Computed values

At the r²SCAN level, a suspended (111)-oriented film, 3.1 nm in thickness, of copper (Cu) in Fm-3m, #225 (15-layer slab) shows a DOS at E_F of 0.291 states/(eV atom).
At the r2SCAN on PBEsol geometries level, a random distribution of Sc on the Al sublattice of scandium trialuminide (Al3Sc) in Pm-3m, #221 (12.0 defects per 100 lattice sites, i.e. 16% of the Al sublattice) shows a DOS at E_F of 0.57 states/(eV atom).
According to PBEsol + non-self-consistent spin-orbit coupling on rescaled r2SCAN geometries, a free-standing 0.47 nm diameter [010] nanowire of IrSi in Pnma (4 atoms per repeat, as Ir2Si2) has a DOS at E_F of 0.606 states/(eV atom).
According to PBEsol on rescaled r2SCAN geometries, a suspended (110)-oriented film, 0.7 nm in thickness, of tantalum (Ta) in Im-3m, #229 (thickness: 3 atomic layers, adsorbate: O (ordered, top side only), coverage: 6.5 atoms/nm²) has an electronic density of states D(E_F) per atom of the conducting material of 1.27 states/(eV atom).
According to PBEsol on rescaled r2SCAN geometries, a suspended (001)-oriented film, 0.64 nm in thickness, of titanium disilicide (TiSi2) in Fddd, #70 (a < b < c, 3 atomic layers thick, ordered F adlayer on the top surface at 5.1 atoms/nm²) (remark: functionals differ widely on its moments) has an electronic density of states D(E_F) per atom of the conducting material of 0.703 states/(eV atom).
According to r²SCAN, a free-standing [111] nanowire (d = 1.18 nm) of Al1 Pt1 in P2_13, #198 (64 atoms per unit cell, composition Al32Pt32) has a DOS at E_F of 0.404 states/(eV atom).
According to PBEsol on rescaled r2SCAN geometries, a suspended (111)-oriented film, 0.95 nm in thickness, of silver (Ag) in Fm-3m, #225 (4-layer slab) has a DOS at E_F of 0.299 states/(eV atom).
At the PBEsol on rescaled r2SCAN geometries level, a free-standing 2.96 nm thick (101) film of MoSi2 in I4/mmm (30 atomic layers, both faces Si-terminated and cut 0.99 Å above the next Mo layer) shows a DOS at E_F of 0.235 states/(eV atom).
At the PBEsol + non-self-consistent spin-orbit coupling on rescaled r2SCAN geometries level, a suspended (110)-oriented film, 1.09 nm in thickness, of iridium (Ir) in Fm-3m, #225 (8-layer slab) (remark: a lower magnetic state may have been missed; functionals differ widely on its moments) shows a DOS at E_F of 1.25 states/(eV atom).
At the r2SCAN on PBEsol geometries level, a random distribution of Al on the Ru sublattice of ruthenium (Ru) in P6_3/mmc, #194 (12.0 defects per 100 lattice sites) shows a DOS at E_F of 0.81 states/(eV atom).
At the RPBE on rescaled r2SCAN geometries level, a suspended (111)-oriented film, 2.28 nm in thickness, of molybdenum (Mo) in Im-3m, #229 (25-layer slab) shows a DOS at E_F of 0.695 states/(eV atom).
According to r2SCAN on PBEsol geometries, C atoms randomly occupying interstitial sites in nickel monosilicide (NiSi) in Pnma, #62 (12.0 defects per 100 lattice sites, starting position selected by DFT screening) (remark: the interstitials may not be on their most stable site; a cell changed shape, which a film might not allow; not fully relaxed) has a DOS at E_F of 0.31 states/(eV atom).
According to RPBE on rescaled r2SCAN geometries, a suspended (11-20)-oriented film, 0.41 nm in thickness, of osmium (Os) in P6_3/mmc, #194 (3-layer slab) (remark: functionals differ widely on its moments) has a DOS at E_F of 1.41 states/(eV atom).
According to r2SCAN on PBEsol geometries, Al3Li (amorphous) (melted and then quenched) (remark: a learned potential made the glass) has a density of states at the Fermi energy N(E_F) of 0.35 states/(eV atom) and an energy above the Pm-3m crystal of 0.107 eV/atom.
At the PBEsol + non-self-consistent spin-orbit coupling on rescaled r2SCAN geometries level, a free-standing [110] nanowire (d = 0.63 nm) of niobium (Nb) in Im-3m, #229 (8 atoms/cell) shows a DOS at E_F of 0.763 states/(eV atom).
According to LDA on PBEsol geometries, Ru60W15N25 (amorphous) (melted and then quenched) (remark: a learned potential made the glass) has a density of states at the Fermi energy N(E_F) of 0.72 states/(eV atom).